- SrPd2Ga5 (No. 71), point defect Ba_Sr, 1 in every 4 substituted: HSE06 (remark: doubtful: it includes the strain energy of another functional's geometry) energy of substitution -0.1 eV
- Zn3Ga2Ge3N8 (No. 81), point defect C_N (next to 1 Ga, 2 Ge and 1 Zn), 1 in every 16 substituted: HSE06 (remark: doubtful: it includes the strain energy of another functional's geometry) energy of substitution 3.0 eV